Computed values

With RPBE//r²SCAN+rVV10, we obtain for the reaction SiH3CH3(g) → SiH2CH3* + H* (dissociative adsorption; SiH2CH3 goes to the Ge atom and H to the Si atom) at the two atoms of one dimer (bare Si and bare Ge) on H/Si(001)-(2×1), H-covered everywhere but the reaction site (2.36 nm² cell) (remark: r2SCAN+rVV10 missed its lab check on barriers) an activation barrier (from the adsorbed state) of 0.41 eV, a transition-state energy (relative to the separated reactants) of 0.40 eV and a reverse barrier of 1.79 eV. With r2SCAN meta-GGA, we obtain for Si_i in rhombohedral CaSi2 in R-3m (remark: not checked against measurements) a migration volume (in the basal plane) of -3.8 Å³, a Vineyard attempt frequency (in the basal plane) of 4.0 THz and a magnitude of the saddle's imaginary frequency (in the basal plane) of 3.3 THz. Calculations on the coherent twin boundary through the anions on (111) in cubic PbS in Fm-3m (repeated every 31 Å) with r2SCAN meta-GGA (remark: not checked against measurements) yield a calculated band gap narrowing of 0.056 eV, a valence band edge relative to the perfect crystal's of 0.030 eV and a conduction band edge relative to the perfect crystal's of -0.027 eV. With LAK on r²SCAN geometries, we obtain for an O atom (neighbours In at 2.07 Å (which has 6 O), In at 2.20 Å (6 O), In at 2.24 Å (6 O), In at 2.42 Å (5 O); 2.53 Å from the defect) at an O vacancy (charge +1; the missing O was bonded to 2 In and 1 Ga; nearest metals Ga at 1.9 Å, In at 2.0 Å, In at 2.7 Å, In at 3.3 Å and In at 3.5 Å) in a-InGaO (In:Ga = 2:1) (remark: a learned potential made the glass; it may ionize in a larger cell; this form is never the stable one in HSE06) a net s spin on the atom (in its PAW sphere) of 0.006 electrons and a net p spin on the atom (in its PAW sphere) of 0.046 electrons. Calculations on an O-enriched TiN(001)/a-HfO2/TiN(001) stack (+5.2 O/nm²) (interface 2) with r2SCAN meta-GGA (remark: one small model of the interface; the same calculation in HSE06 failed its lab check) yield an electron barrier from the Fermi level to the oxide's CBM of 2.60 eV. With PBEsol on HSE06 geometries, we obtain for the model's 78 Si atoms bonded to four C in the 4H-SiC in a stack of SiO2 on the polar faces of 4H-SiC (model 2) (remark: atoms' shifts narrowly missed their lab check; one small model of the interface; the frozen core made Si's shifts 12% too large in test molecules) a mean initial-state Si 2p binding-energy shift (relative to the mean line inside the 4H-SiC) of -0.01 eV, a lowest initial-state Si 2p binding-energy shift (relative to the mean line inside the 4H-SiC) of -0.85 eV and a highest initial-state Si 2p binding-energy shift (relative to the mean line inside the 4H-SiC) of 0.23 eV. With HISS, we obtain for interstitial H in amorphous InGaZnO4 (168-atom sample no. 3, Fermi level at the conduction band minimum, against ½H2) (remark: a learned potential made the glass; not checked against measurements) a formation energy at the most stable site (charge +1) of -1.14 eV and a formation energy at the most stable site (charge -1, counting only the hydride at -1) of 0.09 eV. With rev-vdW-DF2//r²SCAN+rVV10, we obtain for MoCl5 adsorbed on a full inhibitor layer of 3-hexyne (bound by hexyne → C6H9* + ½ H2; 2.7 per nm²), less one molecule per cell, on clean (111) surface of copper (1.48 nm² cell) (remark: not checked against measurements; the inhibitors move aside, over an unknown barrier) a molecular adsorption energy (negative if bound) of -2.57 eV. Calculations on dissociative electron ionisation of an isolated Si(O)HBr molecule into SiHBr⁺, atomic oxygen and 2 outgoing electrons with B2GP-PLYP-D3(BJ)//ωB97X-D3(BJ) (remark: not checked against measurements) yield a thermochemical threshold energy at 0 K of 14.90 eV. Calculations on an O atom (bonded to 1 In, 1 Ga and 2 Zn; 2.97 Å from the defect) at interstitial H (charge -1; as H on metal; nearest metals Zn at 1.7 Å, In at 1.9 Å, Zn at 2.8 Å, Zn at 2.9 Å and Zn at 3.2 Å) in amorphous In-Ga-Zn-O (In:Ga:Zn = 1:3:6) with HSE06 on r²SCAN geometries (remark: such values missed their lab check; a learned potential made the glass; usually not the lowest form at this charge) yield a quadrupole coupling C_Q of ¹⁷O of -2.27 MHz. With r2SCAN meta-GGA, we obtain for Sn at the (11-21)[1-100] symmetric tilt grain boundary of hcp Ru (one solute atom per 0.84 nm²) (remark: only its sign was checked against measurements; the host has moments that may be an artifact) a Rice-Wang change in the work of separation per solute atom (negative if embrittling) (solute left where the cleavage finds it) of -2.57 eV and a change in the work of separation per area (solute left where the cleavage finds it) of -0.49 J/m². Calculations on the gas-phase ion-pair formation e⁻ + MoCl5(NHtBu) → MoCl4(NHtBu)⁺ + Cl⁻ + e⁻ with r²SCAN-D4//ωB97X-D3(BJ) (remark: not checked against measurements; the neutral has a lower form) yield a thermochemical threshold energy at 0 K of 6.10 eV. Calculations on octafluorocyclobutane adsorbed on bare TiN(100) (coverage 0.86 per nm², intact) with r²SCAN+rVV10 (remark: at best metastable, as a reacted form is lower in r2SCAN+rVV10) yield a deformation energy of the surface of 0.00 eV, a deformation energy of the adsorbate of 0.02 eV, an interaction energy of the deformed adsorbate and surface of -0.53 eV and a nonlocal dispersion term of the adsorption energy of -0.36 eV. With RPBE on r²SCAN+rVV10 geometries, we obtain for one Mo atom on free-standing monolayer 1H-MoS2 with O in place of both S atoms of one column (remark: not checked against measurements; a trap on the path costs more to leave; assumes that the spin changes freely) a barrier to pass through the sheet from where it lands of 2.29 eV. Calculations on the reaction SiMe2(nOct)(NMe2) → C12H28NSi* + H* (by C-H scission; SiMe2(nOct)(NMe2) = (dimethylamino)dimethyl(octyl)silane) on clean (110) surface of molybdenum (1.54 nm² cell, gas at 10 Pa) with transition-state theory on optB88-vdW//r²SCAN+rVV10 (remark: r2SCAN+rVV10 missed its lab check on sticking probabilities; crowded by its periodic images) yield a Arrhenius activation energy of the reaction from the adsorbed state (250 °C) of 0.43 eV, a log10 of the rate constant of the reaction from the adsorbed state in s⁻¹ (250 °C) of 8.3, a log10 of the reverse rate constant in s⁻¹ (250 °C) of 3.1 and a log10 of the reaction probability per collision (250 °C) of 0.0. Calculations on gaseous TaMe5 (name: pentamethyltantalum) with ωB97M-V without VV10//ωB97X-D3(BJ) (remark: not checked against measurements) yield a mean static electronic polarizability of 17.2 Å³. With PBE0-D3(BJ), we obtain for the gas-phase reaction RhCp(CO)(py) → RhCp(CO) + pyridine (py: pyridine) (remark: not checked against measurements; a ground state's spin is unsure) a bond dissociation enthalpy at 298 K of 148.6 kJ/mol and a reaction entropy at 298 K and 1 bar of 170 J/(mol K). Calculations on fluorine interstitial in a-Ga2O3 (at a site where it rests at charge -1 as a fluoride ion, with F bonded to Ga at 1.94 Å, Ga at 2.13 Å, Fermi level at the conduction band minimum, against ½F2) with r2SCAN meta-GGA (remark: a learned potential made the glass; not checked against measurements; one site in one model) yield a formation energy (charge -1) of -3.52 eV. With harmonic transition-state theory on RPBE//rev-vdW-DF2, we obtain for the reaction star-C4* → CCC* + C* on Si-terminated tetragonal MoSi2(112) (star-C4: three bare carbon atoms around a fourth) (remark: the surface itself rearranges) a log10 of the forward rate constant in s⁻¹ (200 °C) of 5.3, a log10 of the forward rate constant in s⁻¹ (300 °C) of 6.8, a log10 of the forward rate constant in s⁻¹ (400 °C) of 7.9 and a log10 of the backward rate constant in s⁻¹ (300 °C, per site at unit coverages) of 2.5. Calculations on a neutral H atom interacting with a neutral Zn atom in vacuum (lowest electronic state found, classical scattering by the repulsive part of the potential, by centre-of-mass energy) with scalar-relativistic LDA (remark: not checked against measurements) yield a momentum-transfer cross section (at 100 eV) of 0.763 Å², a momentum-transfer cross section (at 300 eV) of 0.350 Å², a momentum-transfer cross section (at 1000 eV) of 0.128 Å² and a momentum-transfer cross section (at 3000 eV) of 0.0391 Å². Calculations on H2O adsorbed on β-Si3N4(0001) with 6.0 F and 6.0 NH per nm² (coverage 0.67 per nm², intact) with r²SCAN+rVV10 yield a shortest hydrogen bond (N-H···O, from the surface's H to the acceptor) of 2.00 Å and a largest change in O-H bond length on adsorption of 0.002 Å. With PBE0-D3(BJ), we obtain for the gas-phase reaction cyclo[CH2CH2CH2CH2CH2CH2CHCH] → cyclo[CH2CH2CH2CH2CHCHCHCH] + H2 a magnitude of the transition state's imaginary frequency of 924 cm-1, a C-H distance in the transition state (breaking bond) of 1.691 Å and a H-H distance in the transition state (forming bond) of 0.888 Å. Calculations on NMe2Pr adsorbed on α-cristobalite SiO2(101) with 4.9 single silanols per nm² (coverage 0.61 per nm², intact) with HSE06-D3//r²SCAN+rVV10 (remark: the same calculation in r2SCAN+rVV10 missed its lab check) yield an adsorption energy (negative if bound) of -0.98 eV. Calculations on F on O's site in amorphous In-Zn oxide (In:Zn = 1:1) (at an O site originally bonded to Zn at 1.96 Å, In at 2.09 Å, In at 2.14 Å, Zn at 2.22 Å) with HISS (remark: a learned potential made the glass; not checked against measurements; one site in one model; includes a lasting rearrangement of the glass) yield a transition level below conduction band (+1/-1) of -1.09 eV. Calculations on a C atom (in a molecule with no bond to the surface; bonded to H, 2 C and Ru; one of 8 alike) of intact adsorbed Ru(EtCp)2 on bare, unpassivated (110) NiAl (coverage 1.08 per nm²) with r²SCAN+rVV10 yield a bond length C-H of 1.08 Å, a bond length C-C of 1.43 Å, a bond length C-Ru of 2.19 Å and a height above the adsorbate-free surface's top heavy atom of 3.5 Å. Calculations on Ta(CH3O)2(NH3)* dissociation into Ta(CH3O)2* + NH3* on the nitrogen-terminated (10-11) surface of ε-TaN with RPBE//rev-vdW-DF2 (remark: the barrier may be too low, as DFT didn't follow the whole path) yield an activation barrier from the adsorbed reactant of 0.44 eV. Calculations on Ag_Ge in Ge-I (net spin 1 μB at charge 0 and 2 μB at charge -1) with r2SCAN meta-GGA (remark: the spin is unsure; depends on the cell's size) yield a mass-weighted displacement ΔQ between the charge states (0/-1) of 1.93 amu^½ Å and a largest displacement of an atom between the charge states (0/-1) of 0.07 Å. With r²SCAN-D4//ωB97X-D3(BJ), we obtain for the gas-phase dissociative ionization e⁻ + MoO2Cl(NMe2) → MoO2Cl + NMe2⁺ + 2 e⁻ (remark: not checked against measurements; a ground state's spin is unsure; the ion is taken intact, though it has a lower isomer) a thermochemical threshold energy at 0 K of 12.24 eV. With r²SCAN+rVV10//rev-vdW-DF2, we obtain for the surface reaction COOH(ads) → CO2(ads) + H(ads) on ScSi(010) with mixed Sc/Si termination (c < a < b) (remark: not checked against measurements; the program warned about an electronic state) a reaction energy (each species adsorbed separately) of -1.35 eV. With scalar-relativistic r²SCAN, we obtain for a neutral Ir atom interacting with a neutral Hg atom in vacuum (lowest electronic state found, spin-unrestricted) an expectation value of S² (1.6 Å apart) of 0.78, an expectation value of S² (1.8 Å apart) of 0.80, an expectation value of S² (2 Å apart) of 0.90, an expectation value of S² (2.2 Å apart) of 3.77, an expectation value of S² (2.4 Å apart) of 3.77 and an expectation value of S² (2.6 Å apart) of 3.77. With r²SCAN on HSE06 geometries, we obtain for the V_O-V_Hf associate in ferroelectric orthorhombic HfO2 (charge -1, spin 1/2, on the O site with 3 Hf at a mean 2.10 Å, about C1 symmetry, nucleus: O with 3 Hf at 2.09 to 2.10 Å, 2.71 Å from the atom with the most spin) (remark: this charge is never the stable one; the electron may be partly the host's own) a quadrupole coupling eQVzz/h of ¹⁷O of 1.33 MHz and a net spin on the atom (in its Voronoi cell) of 0.024 electrons. With HSE06 hybrid DFT, we obtain for a vacancy of Te in free-standing monolayer GaTe (remark: such values missed their lab check) a transition level above valence band (+2/+1) of 0.11 eV, a transition level below conduction band (+2/+1) of 2.07 eV, a transition level relative to the vacuum level (+2/+1) of -5.62 eV, a transition level above valence band (+1/0) of 0.23 eV, a transition level below conduction band (+1/0) of 1.95 eV and a transition level relative to the vacuum level (+1/0) of -5.50 eV.